Computed values

At the r²SCAN level, Zn diffusion by exchange with a vacancy in Al2Pt (Fm-3m, no. 225) (substitutional on the Al site, paired with an Al vacancy, chemical potentials limited by the elemental phases or spontaneous vacancy formation, competing compounds neglected) (remark: this method missed its lab check; diffusion in real samples may be far faster) shows a Pt-rich activation energy for diffusion via equilibrium vacancies of 2.01 eV and an Al-rich activation energy for diffusion via equilibrium vacancies of 3.46 eV.

At the PBEsol on r2SCAN geometries level, Ir diffusion by exchange with a vacancy in NTa2 (P-31m, no. 162) (substitutional on the Ta site, paired with a Ta vacancy, chemical potentials limited by the elemental phases or spontaneous vacancy formation, competing compounds neglected) (remark: the same calculation in r2SCAN missed its lab check; diffusion in real samples may be far faster) shows a Ta-rich activation energy for diffusion via equilibrium vacancies of 5.55 eV and a N-rich activation energy for diffusion via equilibrium vacancies of 3.96 eV.

At the RPBE on r2SCAN geometries level, Nb migration by the vacancy mechanism in RuSi (Pm-3m) (on Ru's site, paired with a vacancy of Ru, rich limits set by the pure elements or spontaneous vacancies, ignoring other compounds) (remark: the same calculation in r2SCAN missed its lab check; may not be converged with the cell's size; an upper bound; diffusion in real samples may be far faster) shows a Ru-rich activation energy for diffusion via equilibrium vacancies of 4.21 eV and a Si-rich activation energy for diffusion via equilibrium vacancies of 3.74 eV.

At the PBEsol on r2SCAN geometries level, Pd migration by the vacancy mechanism in TaN (P-6m2) (on N's site, paired with a vacancy of N, rich limits set by the pure elements or spontaneous vacancies, ignoring other compounds) (remark: the same calculation in r2SCAN missed its lab check; diffusion in real samples may be far faster) shows a Ta-rich activation energy for diffusion via equilibrium vacancies of 5.11 eV and a N-rich activation energy for diffusion via equilibrium vacancies of 7.78 eV.

According to PBEsol on r2SCAN geometries, Zn diffusion by exchange with a vacancy in NNb (P-6m2, no. 187) (substitutional on the Nb site, paired with a Nb vacancy, chemical potentials limited by the elemental phases or spontaneous vacancy formation, competing compounds neglected) (remark: the same calculation in r2SCAN missed its lab check; diffusion in real samples may be far faster) has a Nb-rich activation energy for diffusion via equilibrium vacancies of 5.69 eV and a N-rich activation energy for diffusion via equilibrium vacancies of 3.03 eV.

At the r²SCAN level, K diffusion by exchange with a vacancy in AlRu (Pm-3m, no. 221) (substitutional on the Al site, paired with an Al vacancy, chemical potentials limited by the elemental phases or spontaneous vacancy formation, competing compounds neglected) (remark: this method missed its lab check; a structure wasn't relaxed in its final electronic state; a lower path may be missing; the vacancy wasn't relaxed in its final electronic state; diffusion in real samples may be far faster) shows a Ru-rich activation energy for diffusion via equilibrium vacancies of 4.15 eV and an Al-rich activation energy for diffusion via equilibrium vacancies of 5.57 eV.

At the RPBE on r2SCAN geometries level, Ca diffusion by exchange with a vacancy in Si3Ti5 (P6_3/mcm, no. 193) (substitutional on the Ti site, paired with a Ti vacancy, chemical potentials limited by the elemental phases or spontaneous vacancy formation, competing compounds neglected) (remark: the same calculation in r2SCAN missed its lab check; an upper bound; diffusion in real samples may be far faster) shows a Ti-rich activation energy for diffusion via equilibrium vacancies of 5.18 eV and a Si-rich activation energy for diffusion via equilibrium vacancies of 3.98 eV.

According to optB86b-vdW on r2SCAN geometries, Fe diffusion by exchange with a vacancy in NbSi2 (P6_222, no. 180) (substitutional on the Nb site, paired with a Nb vacancy, chemical potentials limited by the elemental phases or spontaneous vacancy formation, competing compounds neglected) (remark: the same calculation in r2SCAN missed its lab check; an upper bound; diffusion in real samples may be far faster) has a Nb-rich activation energy for diffusion via equilibrium vacancies of 8.04 eV and a Si-rich activation energy for diffusion via equilibrium vacancies of 6.45 eV.

According to PBEsol on r2SCAN geometries, Y diffusion by exchange with a vacancy in AlOs (Pm-3m, no. 221) (substitutional on the Os site, paired with an Os vacancy, chemical potentials limited by the elemental phases or spontaneous vacancy formation, competing compounds neglected) (remark: the same calculation in r2SCAN missed its lab check; an upper bound; diffusion in real samples may be far faster) has an Os-rich activation energy for diffusion via equilibrium vacancies of 4.08 eV and an Al-rich activation energy for diffusion via equilibrium vacancies of 3.37 eV.

At the optB86b-vdW on r2SCAN geometries level, Co migration by the vacancy mechanism in Ni3Si (Pm-3m) (on Ni's site, paired with a vacancy of Ni, rich limits set by the pure elements or spontaneous vacancies, ignoring other compounds) (remark: the same calculation in r2SCAN missed its lab check; an upper bound; diffusion in real samples may be far faster) shows a Ni-rich activation energy for diffusion via equilibrium vacancies of 2.66 eV and a Si-rich activation energy for diffusion via equilibrium vacancies of 2.06 eV.

At the r²SCAN level, Fe migration by the vacancy mechanism in MoP (P-6m2) (on P's site, paired with a vacancy of P, rich limits set by the pure elements or spontaneous vacancies, ignoring other compounds) (remark: this method missed its lab check; an upper bound; diffusion in real samples may be far faster) shows a Mo-rich activation energy for diffusion via equilibrium vacancies of 3.65 eV and a P-rich activation energy for diffusion via equilibrium vacancies of 5.06 eV.

According to r²SCAN, Cd migration by the vacancy mechanism in TiAlN2 (I41/amd) (an ordered alloy, on N's site, paired with a vacancy of N) (remark: this method missed its lab check; diffusion in real samples may be far faster) has an activation energy for diffusion including the vacancy formation energy relative to N2 of 6.42 eV.

According to r²SCAN, K diffusion by exchange with a vacancy in Nb (Im-3m, no. 229) (Nb-site substitutional–vacancy pair, vacancy also on the Nb site) (remark: this method missed its lab check on differences between solutes) has an Ea for diffusion, equilibrium cv of 2.66 eV and an Ea for diffusion at constant cv of -0.13 eV.

According to RPBE on r2SCAN geometries, Ta diffusion by exchange with a vacancy in AlMo3 (Pm-3n, no. 223) (substitutional on the Mo site, paired with a Mo vacancy, chemical potentials limited by the elemental phases or spontaneous vacancy formation, competing compounds neglected) (remark: the same calculation in r2SCAN missed its lab check; an upper bound; diffusion in real samples may be far faster) has a Mo-rich activation energy for diffusion via equilibrium vacancies of 6.35 eV and an Al-rich activation energy for diffusion via equilibrium vacancies of 6.04 eV.

At the r²SCAN level, K migration by the vacancy mechanism in NiSi (Pnma) (on Si's site, paired with a vacancy of Si, axes b < a < c, rich limits set by the pure elements or spontaneous vacancies, ignoring other compounds) (remark: this method missed its lab check; an upper bound; diffusion in real samples may be far faster) shows a Ni-rich activation energy for diffusion via equilibrium vacancies of 0.88 eV and a Si-rich activation energy for diffusion via equilibrium vacancies of 1.83 eV.

At the optB86b-vdW on r2SCAN geometries level, Sn diffusion by exchange with a vacancy in CHf (Fm-3m, no. 225) (substitutional on the C site, paired with a C vacancy, chemical potentials limited by the elemental phases or spontaneous vacancy formation, competing compounds neglected) (remark: the same calculation in r2SCAN missed its lab check; diffusion in real samples may be far faster) shows a Hf-rich activation energy for diffusion via equilibrium vacancies of 3.38 eV and a C-rich activation energy for diffusion via equilibrium vacancies of 4.80 eV.

According to optB86b-vdW on r2SCAN geometries, vanadium diffusion by exchange with a vacancy in AlSc (Pm-3m, no. 221) (substitutional on the Sc site, paired with a Sc vacancy, chemical potentials limited by the elemental phases or spontaneous vacancy formation, competing compounds neglected) (remark: the same calculation in r2SCAN missed its lab check; the whole cell distorts, so it may depend on the cell's size; an upper bound; diffusion in real samples may be far faster) has a Sc-rich activation energy for diffusion via equilibrium vacancies of 2.47 eV and an Al-rich activation energy for diffusion via equilibrium vacancies of 1.52 eV.

At the optB86b-vdW on r2SCAN geometries level, Fe diffusion by exchange with a vacancy in CNTi2 (I4_1/amd, no. 141) (atomically ordered alloy, impurity substituting for titanium and paired with a vacant titanium site) (remark: the same calculation in r2SCAN missed its lab check; diffusion in real samples may be far faster) shows an activation energy of diffusion with equilibrium vacancies, referenced to bulk Ti of 9.24 eV.

At the r²SCAN level, Li diffusion by exchange with a vacancy in Zr (P6_3/mmc, no. 194) (Zr-site substitutional–vacancy pair, vacancy also on the Zr site) (remark: this method missed its lab check on differences between solutes) shows an Ea for diffusion, equilibrium cv of 2.83 eV and an Ea for diffusion at constant cv of 0.53 eV.

According to optB86b-vdW on r2SCAN geometries, K migration by the vacancy mechanism in Ti2N (P42/mnm) (on Ti's site, paired with a vacancy of Ti, rich limits set by the pure elements or spontaneous vacancies, ignoring other compounds) (remark: the same calculation in r2SCAN missed its lab check; diffusion in real samples may be far faster) has a Ti-rich activation energy for diffusion via equilibrium vacancies of 5.41 eV and a N-rich activation energy for diffusion via equilibrium vacancies of 3.24 eV.

According to PBEsol on r2SCAN geometries, Ge diffusion by exchange with a vacancy in C2SiTi3 (P6_3/mmc, no. 194) (Si-site substitutional–vacancy pair, vacancy also on the Si site) (remark: the same calculation in r2SCAN missed its lab check; diffusion in real samples may be far faster) has an activation energy of diffusion with equilibrium vacancies, referenced to bulk Si of 3.24 eV.

According to optB86b-vdW on r2SCAN geometries, Pd migration by the vacancy mechanism in HfN (Fm-3m) (on N's site, paired with a vacancy of N, rich limits set by the pure elements or spontaneous vacancies, ignoring other compounds) (remark: the same calculation in r2SCAN missed its lab check; diffusion in real samples may be far faster) has a Hf-rich activation energy for diffusion via equilibrium vacancies of 3.31 eV and a N-rich activation energy for diffusion via equilibrium vacancies of 4.97 eV.

According to RPBE on r2SCAN geometries, Pt migration by the vacancy mechanism in AuAl2 (Fm-3m) (starting from Pt on Al's site and a vacancy of Al, whose lowest pair has Pt moved to Au's site, rich limits set by the pure elements or spontaneous vacancies, ignoring other compounds) (remark: the same calculation in r2SCAN missed its lab check; diffusion in real samples may be far faster) has an Au-rich activation energy for diffusion via equilibrium vacancies of 1.41 eV and an Al-rich activation energy for diffusion via equilibrium vacancies of 2.04 eV.

At the optB86b-vdW on r2SCAN geometries level, Pd diffusion by exchange with a vacancy in Mo3Si (Pm-3n, no. 223) (substitutional on the Mo site, paired with a Mo vacancy, chemical potentials limited by the elemental phases or spontaneous vacancy formation, competing compounds neglected) (remark: the same calculation in r2SCAN missed its lab check; an upper bound; diffusion in real samples may be far faster) shows a Mo-rich activation energy for diffusion via equilibrium vacancies of 3.96 eV and a Si-rich activation energy for diffusion via equilibrium vacancies of 3.55 eV.

At the r²SCAN level, Mn diffusion by exchange with a vacancy in W (Pm-3n, no. 223) (W-site substitutional–vacancy pair, vacancy also on the W site) (remark: this method missed its lab check on differences between solutes) shows an Ea for diffusion, equilibrium cv of 6.69 eV and an Ea for diffusion at constant cv of 2.93 eV.

At the optB86b-vdW on r2SCAN geometries level, Al diffusion by exchange with a vacancy in Au (Fm-3m, no. 225) (Au-site substitutional–vacancy pair, vacancy also on the Au site) (remark: the same calculation in r2SCAN missed its lab check on differences between solutes) shows an Ea for diffusion, equilibrium cv of 0.91 eV and an Ea for diffusion at constant cv of 0.30 eV.

At the PBEsol on r2SCAN geometries level, Hf diffusion by exchange with a vacancy in MoN (Pnma, no. 62) (Mo-site substitution plus Mo vacancy, b < c < a cell convention, element-rich limits at the elemental phases or spontaneous vacancy onset, ignoring other compounds) (remark: the same calculation in r2SCAN missed its lab check; the perfect host can distort, which makes this less sure; a structure wasn't relaxed in its final electronic state; diffusion in real samples may be far faster) shows a Mo-rich activation energy for diffusion via equilibrium vacancies of 3.99 eV and a N-rich activation energy for diffusion via equilibrium vacancies of 2.92 eV.

At the PBEsol on r2SCAN geometries level, Mg migration by the vacancy mechanism in Ti2AlN (P63/mmc) (on Al's site, paired with a vacancy of Al) (remark: the same calculation in r2SCAN missed its lab check; diffusion in real samples may be far faster) shows an activation energy of diffusion with equilibrium vacancies, referenced to bulk Al of 3.99 eV.

According to PBEsol on r2SCAN geometries, Zn diffusion by exchange with a vacancy in AlRh (Pm-3m, no. 221) (substitutional on the Rh site, paired with a Rh vacancy, chemical potentials limited by the elemental phases or spontaneous vacancy formation, competing compounds neglected) (remark: the same calculation in r2SCAN missed its lab check; an upper bound; diffusion in real samples may be far faster) has a Rh-rich activation energy for diffusion via equilibrium vacancies of 5.31 eV and an Al-rich activation energy for diffusion via equilibrium vacancies of 3.37 eV.

According to r²SCAN, Mg diffusion by exchange with a vacancy in AlCTi2 (P6_3/mmc, no. 194) (Al-site substitutional–vacancy pair, vacancy also on the Al site) (remark: this method missed its lab check; diffusion in real samples may be far faster) has an activation energy of diffusion with equilibrium vacancies, referenced to bulk Al of 3.92 eV.

According to r²SCAN, Cr diffusion by exchange with a vacancy in NiSi2 (Fm-3m, no. 225) (substitutional on the Ni site, paired with a Ni vacancy, chemical potentials limited by the elemental phases or spontaneous vacancy formation, competing compounds neglected) (remark: this method missed its lab check; diffusion in real samples may be far faster) has a Ni-rich activation energy for diffusion via equilibrium vacancies of 5.19 eV and a Si-rich activation energy for diffusion via equilibrium vacancies of 4.85 eV.

According to PBEsol on r2SCAN geometries, K diffusion by exchange with a vacancy in Os (P6_3/mmc, no. 194) (Os-site substitutional–vacancy pair, vacancy also on the Os site) (remark: the same calculation in r2SCAN missed its lab check on differences between solutes) has an Ea for diffusion, equilibrium cv of 5.22 eV and an Ea for diffusion at constant cv of 1.74 eV.